Simulation summary

Task: estimate the DFT-r2SCAN result for ZnCo2InSe4 [P-42m].
Answer: formation energy from the elements -0.50 eV per atom